Compound & Symmetry & Case & Method & Remark & Result \\
\hline
two-atom system of uncharged F and Ta in free space & - & most stable electronic state found, E = 0 for the dissociated atoms & scalar-relativistic PBE0 & not checked against measurements & interatomic potential at 0.5 Å 950.8 eV; interatomic potential at 0.6 Å 515.6 eV; interatomic potential at 0.7 Å 285.7 eV \\
densified glassy SiO2 with a single Zn interstitial & - & cell average, taking the minimum-energy configuration from each cell & r²SCAN & not checked against measurements; the glass is a bond-switching model & trap level Et − Ev (2+/0) 2.73 eV \\
c-Si & - & iron–indium defect pair (Fe_{i}–In_{Si}), q = 0, S = 3/2, approximately C_2v symmetry & r2SCAN on HSE06 geometries & - & total net spin on iron atoms 2.53 electrons; total net spin on indium atoms 0.07 electrons; total net spin on silicon atoms 0.40 electrons \\
cubic BN & - & carbon incorporated on the nitrogen sublattice (C_{N}), global-minimum configuration found for each charge state & HSE06 & not checked against measurements & isotropic elastic dipole in charge state -1 with the Fermi level at the VBM (positive for lattice expansion) 5.4 eV \\
Si (Fd-3m) with Al on 0.781% of the Si sites (3.9×10²⁰ cm⁻³) & - & periodic array of neutral dopants, at the undoped r2SCAN lattice, no spin-orbit coupling & r²SCAN & the same calculation in HSE06 missed its lab check & computed doping-induced band gap change between the host-like band edges -0.054 eV \\
amorphous Al2O3 with 7.2 OH per nm² & - & surface O atom (bonded to H and 2 Al; donating an H bond to O; 2.5 Å below the adsorbate-free surface's top heavy atom) beside intact adsorbed SiF4, coverage 0.90 per nm² & r2SCAN ΔSCF on r2SCAN+rVV10 geometries & its lab check passed, but had no case like this; one small patch, and a learned potential made the glass; the surface is metastable, as it has a lower form; a bond of the surface opens & O 1s core ionization energy (relative to the vacuum level of the surface with no adsorbate, calibrated using one experimental peak) 538.20 eV; O 1s relative binding energy (substrate line set to zero) 2.17 eV; O 1s initial-state shift vs. the substrate line 1.53 eV; final-state term of ΔEB(O 1s) relative to the substrate peak 0.64 eV \\
In-Ga-Zn oxide (amorphous, 1:3:2 metal atomic ratio) & - & O atom (bonded to 2 In, 1 Ga and 1 Zn; 3.37 Å from the defect) at an O vacancy (charge +2; the missing O was bonded to 1 In, 1 Ga and 1 Zn; nearest metals Zn at 2.4 Å, In at 2.9 Å, Ga at 3.2 Å, Ga at 3.3 Å and Ga at 3.4 Å) & LAK on r2SCAN geometries & such values missed their lab check; a learned potential made the glass & ¹⁷O quadrupolar coupling constant C_Q 3.06 MHz \\
gas-phase dissociation GaMe(PH3) → GaMe + PH3 & - & - & ωB97M-V//ωB97X-D3(BJ) & not checked against measurements & bond dissociation energy (BDE) at 0 K 0.09 eV \\
Pd_4 on clean TiN(100) & - & minimum-energy configuration found, non-reacted with the surface & RPBE & the same calculation in r2SCAN+rVV10 missed its lab check & binding energy per atom relative to isolated adatoms (positive = bound) 0.55 eV; ΔE for detaching one adatom to infinite separation on the surface 1.08 eV; binding energy per atom relative to free atoms (positive = bound) 2.40 eV; splitting energy into 2-atom + 2-atom adsorbed clusters 1.23 eV \\
the reaction SiCl2F* → SiClF* + Cl* on Si-terminated tetragonal MoSi2(112) & - & - & harmonic transition-state theory on rev-vdW-DF2 & this method missed its lab check on barriers; the saddle has no imaginary mode on a rigid slab & log10(kf/s⁻¹) at 200 °C 10.6; log10(kf/s⁻¹) at 300 °C 10.9; log10(kf/s⁻¹) at 400 °C 11.2; log10 of the backward rate constant in site⁻¹ s⁻¹ at 300 °C and unit coverages 8.8 \\
NiSi2 film grown by thermal ALD from sequential Ni(CH2CHCH2)2 and SiH2I2 exposures, in that order, on Si-terminated NiSi2(111) & - & doses: 10 Pa for 2 s then 100 Pa for 10 s, with 5 s purges & a mean-field microkinetic model on r2SCAN+rVV10//rev-vdW-DF2 (worse than guessing on published processes) & this model missed its lab check; growth from the precursor alone may be false; the model has no sink for the precursor's carbon, so any that stays limits growth; saturation is unsure, as dense layers rebuild the surface; unlimited, CVD-like growth from an endless supply of gas, off the film's composition, with solid C favoured & net Ni GPC at 300 °C 5.4 atoms/nm²; net Si GPC at 300 °C 0.00 atoms/nm²; net Ni GPC at 400 °C 250 atoms/nm²; net Si GPC at 400 °C 0.011 atoms/nm² \\
the gas-phase dissociative ionization e⁻ + WSCl3 → WSCl2 + Cl⁺ + 2 e⁻ & - & - & r2SCAN-D4//ωB97X-D3(BJ) & not checked against measurements; a ground state's spin is unsure & thermochemical threshold at 0 K 16.98 eV \\
C at the Σ9 (111)/(-1-15)[1-10] asymmetric tilt grain boundary in fcc Cu & - & one solute atom per 1.00 nm² & r²SCAN & only its sign was checked against measurements & solute-induced change in the work of separation per solute atom in the Rice-Wang model, lowest-energy site on either fracture surface (negative = embrittling) -0.37 eV; segregation-induced change in ideal work of fracture per unit area, solute at its most stable site on either fracture surface -0.06 J m⁻² \\
peroxo species hosting self-trapped holes (charge state +2) in the amorphous phase of Ga2O3 & - & within a few Å of an O site at EV, initial d(O–Ga) = 1.84, 1.92, 2.11 Å & HISS & a learned potential made the glass; not checked against measurements, and a related check on crystals missed; a single hole may be bound too weakly; one site in one model; a lower form of another sort isn't counted & U_eff -1.13 eV \\
IrSi deposition on the Si-terminated (011) face of IrSi (indexed with b < a < c) by thermal ALD with successive exposures to Ir(CH2CHCH2)(CO)3 and Si2H6 & - & doses: 10 Pa for 2 s then 100 Pa for 10 s, with 5 s purges & a mean-field microkinetic model on r2SCAN+rVV10//rev-vdW-DF2 (worse than guessing on published processes) & this model missed its lab check; growth from the precursor alone may be false; the model has no sink for the precursor's carbon, so any that stays limits growth; no growth of IrSi, with solid SiC favoured; that may be false, as this functional puts deposition too far uphill; not yet steady & net Ir GPC at 100 °C 0.00 atoms/nm²; net Si GPC at 100 °C 0.00 atoms/nm²; net Ir GPC at 200 °C 0.00 atoms/nm²; net Si GPC at 200 °C 0.00 atoms/nm² \\
the reaction CHCCH* → CHC* + CH* on Ni/Si-terminated NiSi(111) & - & - & rev-vdW-DF2 & the barrier may be too low, as DFT didn't follow the whole path & stretched C–C distance of the dissociating bond in the transition state 2.10 Å; transition-state imaginary-mode wavenumber with immobile slab atoms, sign dropped 302 cm^-1; Bader charge on the adsorbate in the transition state (net) -3.15 e; ZPE(TS) − ZPE(reactant state) -0.07 eV \\
gas-phase reaction SiH3(NSi2H6) + H2O → SiH2(NSi2H6)(OH) + H2 & - & NSi2H6: disilylamido & PBE0-D3(BJ) & - & heat of reaction at 298 K (ΔH, negative if exothermic) -87.4 kJ/mol; ΔS of reaction at T = 298 K and p = 1 bar -22 J/(mol K) \\
zinc-blende SiGe & - & nitrogen incorporated on the silicon sublattice (N_{Si}), an ordered alloy, charge 0, spin 1/2, about Td symmetry, nucleus: Si with 4 Ge at 2.39 to 2.44 Å, 2.44 Å from the atom with the most spin, mean of 12 alike & HSE06 & rough, as it's sensitive to the k-mesh; the isotropic part lacks core polarization & isotropic hyperfine constant a(²⁹Si) -5.09 MHz; silicon-29 dipolar hyperfine coupling constant (A∥ − A_iso)/2 -0.91 MHz \\
a regular Si-N bond near the interface of nitrided SiO2 on Si(001) & - & 1.5 Å into the amorphous SiO2 from interface 1, total charge 0, reaction: Si-N + H2 → Si-H + H-N & r2SCAN+rVV10 & one path at one site in one model; may include a change elsewhere in the stack; the reactants have a lower arrangement; not checked against measurements & energy of the initial state with respect to the neutral site plus free H2 0.31 eV \\
6-cation-layer rutile (P42/mnm) TiO2(101) slab in vacuum & - & double-sided adsorption, 7 H2O per side per (2×1) cell of 50 Å² & r2SCAN+rVV10 & not checked against measurements; some molecules are loosely bound and turn easily; sensitive to the arrangement of H; the k-mesh can miss a band edge & bulk-referenced EA on the higher-vacuum-level side of the slab 4.66 eV; electron affinity χ of the lower-E_vac face, referenced to the bulk conduction band minimum 4.54 eV \\
amorphous HfO2 with 6.7×10¹⁴ OH/cm² & - & reaction O-H* + HfI4 → O-HfI3* + HI at a full inhibitor layer of ethanol (bound by EtOH + OH* → C2H5O* + H2O; 5.9 per nm²), less one molecule per cell,, surface cell area 1.19 nm², p = 10 Pa & transition-state theory on rev-vdW-DF2//r2SCAN+rVV10 & not checked against measurements; a lower path may exist; an unconfirmed saddle; one patch of a glass that a learned potential made; with estimated vibrations & log10(r_net / s⁻¹) per site at 150 °C, competing reactions neglected -11.9; log10(r_net / s⁻¹) per site at 250 °C, competing reactions neglected -10.0; log10(r_net / s⁻¹) per site at 350 °C, competing reactions neglected -8.7 \\
InP & F-43m & interstitial He at the antiphase boundary on (110), after sliding sideways from the ideal structure, charge 0 & r²SCAN & not checked against measurements & segregation energy at the lowest-energy site in the fault (negative = bound) 0.009 eV; E_seg at the most stable site near the fault, negative for binding -0.043 eV \\
Al(111) with a terrace I density of 3.6 per nm² & - & etch step *AlI + *I → AlI2(g) (the Al is an adatom, and takes I from the terrace), surface unit cell of 1.10 nm² & r2SCAN+rVV10 & not checked against measurements; another form of the site takes a further ligand with no barrier; other bonds change too; the open-shell product is less sure & ΔE_rxn including desorption of the products 2.22 eV \\
the gas-phase ion-pair formation e⁻ + SbOF3 → SbOF2⁺ + F⁻ + e⁻ & - & - & r2SCAN-D4//ωB97X-D3(BJ) & not checked against measurements; a ground state's spin is unsure & thermochemical threshold at 0 K 11.58 eV \\